| Crystal | Space group | Functional | ΔE<sub>coh</sub> (AFQMC − DFT) [eV/atom] |
|---|---|---|---|
| tetragonal BeCdSi<sub>2</sub>P<sub>4</sub> | I-42m, No. 121 | AFQMC on cohesion (against r2SCAN) | 0.08 |